Simulation summary

Boltzmann transport at a constant relaxation time (r²SCAN's bands fitted to HSE06's, with spin-orbit coupling) predicts that MoTe2 in #194 (temperature: 600, bands: hse06, doping: 19) has a Seebeck coefficient with 10¹⁹ holes per cm³ at 600 K from the bands alone of 496 μV/K, a conductivity mass with 10¹⁹ holes per cm³ at 600 K of 1.30 mₑ, a complexity factor with 10¹⁹ holes per cm³ at 600 K of 2.5, a peak power factor with holes at 600 K for 10 fs of 41.6 μW/(cm K²), a peak power factor with holes at 600 K for 10 fs along the best axis of 57.5 μW/(cm K²) and a ratio of the best axis's peak power factor with holes at 600 K to the worst axis's at that doping of 5.6.